{"compound": "fcc Ir Σ11 (113)[1-10] symmetric tilt grain boundary containing Pd solute", "system": "solute coverage of one atom per 0.86 nm²", "method": "PBEsol", "remark": "the same calculation in r2SCAN missed its lab check", "solute binding energy at the most stable site relative to a substitutional site in bulk Ir, negative if bound [eV]": -0.22}